First-principles data

SnSi3O8 [C2], neutral Si vacancy (site 2 of 2), 24-atom cell, from the pure elements by GGA-PBEsol → formation energy 15.95 eV
orthorhombic ruthenium diboride, Va(B)⁰, supercell of 24 atoms, under ruthenium-rich conditions by r2SCAN+rVV10 (remark: doubtful: it includes the strain energy of another functional's geometry) → formation energy 0.79 eV